We ran DFT-r2SCAN on Ti2Fe4SnSi [P4/mmm] and found that its formation energy from the elements is -0.26 eV per atom.
When TlVMoO6 [P-1] is calculated with DFT-PBEsol, the formation energy from the elements is -1.97 eV per atom.
We ran DFT-r2SCAN on CaY4Sb4Te [P4/nmm] and found that its formation energy from the elements is -1.49 eV per atom.
We ran DFT-r2SCAN on Mo₄PdInN₂ [P2/m, no. 10] and found that its formation energy from the elements is -0.31 eV per atom.
When ZrNbRh₆ [P6₃/mmc, no. 194] is calculated with DFT-r2SCAN, the formation energy from the elements is -0.65 eV per atom.
When NaGdGe38Se8S32 [P-1] is calculated with DFT-r2SCAN, the formation energy from the elements is -0.24 eV per atom.
When FeAs₂O₄ [P4₂/mbc, no. 135] is calculated with r2SCAN+U, the formation energy from the elements is -1.42 eV per atom.
We ran DFT-r2SCAN on Zr₃Ta₈C₇ [P3̄m1, no. 164] and found that its formation energy from the elements is -0.79 eV per atom.